- zinc-blende HgSe in F-43m: HSE06+D3(BJ) calculated E_g 0.00 eV; vs experiment: band gap 0.0 eV (zero-gap material)
- hexagonal Na3P, (0001)-oriented surface, 13.3 Å thick film: HSE03 electron affinity χ 2.04 eV